First-principles data

Formula; Space group; Method; Result; lab value
Ge3N4; No. 220; HSE; "calculated minimum direct energy gap 3.50 eV; density 5.79 g cm⁻³; formation energy ΔEcp relative to the most competing phases 65 meV/atom"; Ge3N4 (hexagonal): density = 5.25 g/cm³ (powder, 298 K)
Cu4TiPo4; No. 215; HSE; "calculated minimum direct energy gap 1.48 eV; calculated band gap including spin-orbit coupling 1.03 eV"; -
Al7Zn2Na2P9; No. 44; HSE; calculated minimum direct energy gap 1.94 eV; -
ZnRbSb; No. 194; HSE; "calculated minimum direct energy gap 1.26 eV; calculated band gap including spin-orbit coupling 1.05 eV"; -
weberite-type TaY3O7; No. 20; HSE; "calculated minimum direct energy gap 5.45 eV; density 6.37 g cm⁻³; formation energy ΔEcp relative to the most competing phases -11 meV/atom"; -
SnAl2ZnAs4; No. 82; HSE; calculated minimum direct energy gap 1.55 eV; -
AlCsO2; No. 227; HSE; calculated minimum direct energy gap 6.23 eV; -
Sn2GeO6; No. 14; HSE; "calculated minimum direct energy gap 2.90 eV; calculated band gap including spin-orbit coupling 2.91 eV"; -
MgAg2GeO4; No. 7; HSE; "calculated minimum direct energy gap 2.31 eV; calculated band gap including spin-orbit coupling 2.11 eV"; -
AcF3; P63/mmc; HSE; calculated minimum direct energy gap 9.05 eV; -
AgNa2Sb; No. 63; HSE; calculated minimum direct energy gap 1.15 eV; -
NiBiSr2O6; No. 14; HSE; calculated minimum direct energy gap 1.04 eV; -
Mg16Se13S3; No. 194; HSE; calculated minimum direct energy gap 3.50 eV; -
Ag2S; No. 96; HSE; calculated minimum direct energy gap 0.36 eV; Ag2S (low-temperature monoclinic, P21/c): band gap = 1.0 eV (298 K)
NH4KC2O4·H2O; No. 2; HSE; calculated minimum direct energy gap 5.22 eV; -
Ti2Al18Ga4NiMg2Na2O41; No. 8; HSE; calculated minimum direct energy gap 1.33 eV; -